{"compound": "orthorhombic Y2Sr2Se5", "space_group": "Pnnm", "method": "r2SCAN+rVV10", "calculated least direct gap [eV]": 1.98}
{"compound": "α-V2O5", "space_group": "Pmmn", "method": "r2SCAN+U+rVV10", "net magnetic moment [μB per atom]": 0.00}
{"compound": "tetragonal Cr2YSi2", "space_group": "I4/mmm", "system": "double counting: fixed, bands: r2scan, kelvin: 600", "method": "r2SCAN+DMFT at 600 K with a fixed double counting, paramagnetic", "paramagnet's gap by DMFT [eV]": 0.0, "lasting local moment by DMFT [μB]": 1.38, "instantaneous local moment by DMFT [μB]": 2.42}
{"compound": "C13H2", "space_group": "P-1", "method": "r2SCAN+rVV10", "formation energy [eV per atom]": 0.01}
{"compound": "monoclinic Hg2Cu2SiSe5", "space_group": "Cc", "method": "r2SCAN+rVV10", "calculated band gap [eV]": 0.29}
{"compound": "trigonal ordered K0.5Na0.25Li0.25NbO2", "space_group": "P-3m1", "method": "DFT-HSE06", "calculated band gap [eV]": 2.22}
{"compound": "trigonal GaHgAsTe", "space_group": "P3m1", "method": "DFT-r2SCAN", "formation energy [eV per atom]": -0.21}
{"compound": "trigonal CrHf4C3P2", "space_group": "P-3m1", "method": "DFT-r2SCAN", "density [g/cm³]": 10.33, "energy above competing phases [meV/atom]": -1, "cohesive energy [eV/atom]": 6.91, "states at Fermi level [per eV per atom]": 0.20}
{"compound": "orthorhombic AlSiCN", "space_group": "Pna21", "method": "DFT-HSE06", "calculated least direct gap [eV]": 4.79}
{"compound": "cubic Ga4Fe8WV3", "space_group": "Pm-3m", "system": "(110) slab", "method": "DFT-r2SCAN", "surface energy [J/m²]": 2.19}
{"compound": "Cu2PtSi", "space_group": "Cmcm", "method": "DFT-r2SCAN", "density [g/cm³]": 11.48, "energy above competing phases [meV/atom]": 90, "cohesive energy [eV/atom]": 4.79, "states at Fermi level [per eV per atom]": 0.35}
{"compound": "trigonal ReCr3O8", "space_group": "P-3m1", "method": "DFT-HSE06", "calculated least direct gap [eV]": 0.80}
{"compound": "GeB2Se5", "space_group": "C2", "method": "r2SCAN+rVV10", "calculated band gap [eV]": 1.28}
{"compound": "triclinic SnBi2CaO8", "space_group": "P-1", "method": "DFT-r2SCAN", "volume [Å³ per atom]": 13.6}
{"compound": "monoclinic MnWO7Se", "space_group": "P21/c", "method": "r2SCAN+U+rVV10", "volume [Å³ per atom]": 12.1}
{"compound": "Pb3TiO5", "space_group": "P21", "method": "r2SCAN+rVV10", "volume [Å³ per atom]": 17.2}